compound, case, method, remark, C_Q(⁷¹Ga) [MHz]
low-density a-InGaZnO4 (ρ = 4.75 g/cm³), "Ga atom (bonded to 4 O; 3.04 Å from the defect) at interstitial H (charge -1; as a hydroxyl; nearest metals In at 2.6 Å, Zn at 2.7 Å, In at 2.7 Å, Ga at 3.0 Å and Ga at 3.1 Å)", LAK on r²SCAN geometries, "such values missed their lab check; a learned potential made the glass; metals trap two of the electrons, and in HSE06 such forms are almost never as stable as charge +1; the sign means little, as η is near 1", 9.1